Calculated properties

1. RuAl in Pm-3m, free-standing 1.05 nm thick (110) film, 5 atomic layers: DFT-r2SCAN (remark: magnetic here, unlike the bulk, perhaps spuriously; functionals differ widely on its moments) DOS at E<sub>F</sub> 0.872 states/(eV atom)
2. Ru in P63/mmc, free-standing 1.17 nm thick (10-10) film, 10 atomic layers, both faces Ru-terminated and cut 0.78 Å above the next layer, with 8.7 O atoms/nm² adsorbed in an ordered layer on the top face: RPBE on rescaled r2SCAN geometries (remark: functionals differ widely on its moments) DOS(E<sub>F</sub>) normalised by the number of atoms in the conductor 1.05 states/(eV atom)